Computed values

HfTa5Mo6 in Immm, (001) surface, 20.4 Å film by HSE06 (remark: doubtful: it includes the strain energy of another functional's geometry) -> surface formation energy 2.93 J m⁻²
BaMnN<sub>3</sub> in Cmcm, No. 63 by MACE-MPA-0 (machine-learned potential) -> softest optical mode frequency at q = 0 (negative if unstable) 66.33 cm^-1